Simulation summary

At the DFT-HSE06 level, ScRhSn (space group Pnma, No. 62) shows a formation energy per atom of -1.0 eV/atom.
At the DFT-PBEsol level, CuGa$_{2}$Te$_{4}$ (space group I$\bar{4}$2m, No. 121) (orthorhombic Fmm2 starting geometry) shows a C$_{33}$ of 50.01 GPa, a C$_{44}$ of 22.33 GPa, a ν$_{H}$ of 0.314, an aggregate compressional wave velocity V$_{P}$ of 3.118 km s⁻¹, a S-wave velocity of the polycrystalline material of 1.624 km s⁻¹ and an elastic-constant Debye temperature T$_{D}$ of 177.9 K.
According to r²SCAN+D3(BJ), 1T-NbSe2 (space group P-3m1) has a density ρ of 6.351 g/cm³, a mean nearest-neighbour distance of 2.598 Å, a length of lattice vector a of 3.482 Å, a c-axis lattice parameter of 6.247 Å and a shortest Nb nearest-neighbor distance of 2.598 Å. Experiment gives it a = 3.53, c = 6.29 Å (CdI2 type, listed with 1050 C). Experiment gives NbSe2 (P63/mmc) a density of 6.3 g/cm³.
According to PET-OMat-S (machine-learned potential), NiPtAl$_{12}$ (space group P$\bar{1}$, No. 2) (remark: without LO-TO splitting) has a highest Γ-point phonon frequency of 355 1/cm.
At the rVV10 level, C$_{14}$H$_{10}$N$_{4}$O$_{4}$ (space group P$\bar{1}$, No. 2) (under 1.5 GPa pressure) shows a m$_{e}$* of 3.04 m_0.
According to DFT-PBEsol, Cu2Sb-type manganese aluminum germanide ((001) biaxial strain, ε$_{∥}$ = -2.25%, ε$_{⊥}$ = 0) has a net spin moment of 0.6 μB per atom. Experiment gives unstrained MnAlGe (Cu2Sb type, P4/nmm) a saturation moment per atom of 0.567 μB.
At the DFT-HSE06 level, V$_{10}$Cr (space group C2/m, No. 12) (remark: doubtful: it relaxed to a cell whose proportions differ from the given one's by over 8%) shows a DOS within ~0.4 eV of E$_{F}$ of 0.923 states/eV per atom.
At the DFT-PBEsol level, Nb$_{3}$HfSi$_{2}$Sn$_{2}$ (space group P$\bar{6}$m2, No. 187) shows a cell volume per atom of 19 Å³/atom.
According to DFT-r2SCAN, ordered LaP$_{0.25}$Sb$_{0.25}$As$_{0.5}$ (space group Cmmm, No. 65) ((001) biaxial strain, ε = -2.25%) has a first-shell Sb bond distance (max.) of 3.194 Å and a strain perpendicular to the (001) plane of 1.636 %.
At the MS-B86bl level, Mn$_{2}$CoS$_{2}$O$_{4}$ (space group Cm, No. 8) (uniaxial [010] strain of +1.6%) shows a DOS within ~0.2 eV of E$_{F}$ of 0.270 states/eV per atom, a degree of spin polarisation around E$_{F}$ of -14.56 % and a largest on-site spin moment of 2.894 Bohr magnetons.
According to rVV10, C12H8AuN5O3 (space group No. 5) (remark: doubtful) has a directionally averaged hole effective mass (harmonic mean) of 2.468 m_0.
At the HISS level, Ti$_{3}$SiO (space group Cmcm, No. 63) shows a cell volume per atom of 13 Å³/atom.